r²SCAN+U predicts that CoMnBO5 (P-1) has a volume of 8.4 Å³ per atom.
r²SCAN+rVV10 gives CsNdTe4 (P4/nbm, #125) (remark: 4f moments left out) a net magnetic moment of 0.00 μB per atom.
r2SCAN predicts that InGeO (P2/m, #10) has a formation energy of -1.02 eV per atom.
r2SCAN predicts that CeFe2BeB5 (Imm2, #44) has a bulk modulus of 190 GPa.
PBE0 predicts that ordered Rb0.5Li0.5Cl (P4_12_12, #92) has a calculated least direct gap of 7.02 eV, a density of 2.36 g/cm³ and an energy above competing phases of 32 meV/atom.
r2SCAN gives TaCrC (Cm, #8) a formation energy of -0.26 eV per atom.
r2SCAN predicts that Sc2NbO5 (P-1) has a formation energy of -3.43 eV per atom.
r²SCAN+rVV10 gives AgSiTe2 (P4_32_12, #96) a density of 5.50 g/cm³, an energy above competing phases of -11 meV/atom and a cohesive energy of 3.35 eV/atom.